Calculations on Au2Gd5Te (I4/mcm, no. 140) with r2SCAN yield a shear strain at peak stress of 20 % and a (001)[100] ideal shear strength of 5.05 GPa.

Calculations on BaGe2 (Pnma) (temperature: 900, doping: 20) with a constant relaxation time in r2SCAN yield a constant-relaxation-time thermoelectric power for 10²⁰ electrons/cm³ at 900 K of -332 uV/K and a p-type Seebeck coefficient S (CRTA, p = 10²⁰ cm⁻³, T = 900 K) of 269 uV/K.